First-principles data

| crystal | symmetry | system | functional | result |
|---|---|---|---|---|
| TaZr2 | Cmmm | lattice fixed to that of TaNb2 | r²SCAN+D3(BJ) | N(E) within ~0.2 eV of EF 1.409 states/eV per atom |
| Pt2PdSn | P4/mmm | - | SOGGA | N(E) within ~0.4 eV of EF 0.333 states/eV per atom |